Q: What does r2SCAN+rVV10 give for the reaction Sn-O + H2O → Sn-OH + H-O of one molecule with one Sn-O bond in amorphous SnO2 (at one 2.04 Å bond picked as typical, with the attacked Sn bonded to 7 O, and the leaving O to 3 Sn at angles of 109° and 133° to the bond, with the molecule beside it, before it reacts) (remark: a learned potential made the glass; other bonds change too)?
A: The r(Sn_attacked–O_leaving) is 2.07 Å, the Sn–O distance (attacked atom to the molecule's O) is 3.33 Å, the interatomic distance between the reacting molecule's O and the migrating H is 1.02 Å and the r(leaving O···transferred H) is 2.85 Å.